Calculated properties

Q: What does HSE give for LaYV2O8 (#119) (temperature: 50)?
A: The lattice thermal conductivity in its best direction at 50 K by the Boltzmann equation in HSE06 is 89.50 W/(m K), the mean lattice thermal conductivity with one isotope of each element at 50 K by the Boltzmann equation in HSE06 is 77.12 W/(m K), the share of the heat-carrying phonons' scattering that is by four-phonon collisions at 50 K by the Boltzmann equation in HSE06 is 0.8 %, the free path beyond which half of the heat is carried at 50 K by the Boltzmann equation in HSE06 is 728.2 nm, the lattice thermal conductivity along a at 50 K by the Boltzmann equation in HSE06 is 70.80 W/(m K) and the lattice thermal conductivity along b at 50 K by the Boltzmann equation in HSE06 is 70.80 W/(m K).